Formula  Symmetry  Case  Functional  Remark  Result
rhombohedral RaGa2Br6  R3  ultrathin sheet, 4 layers thick  r2SCAN+D3(BJ)  doubtful  ionization energy 7.0 eV
Mn2Rh3Ge  Cmmm  (010) surface, 6.4 Å film  DFT-PBEsol  -  WF 4.8 eV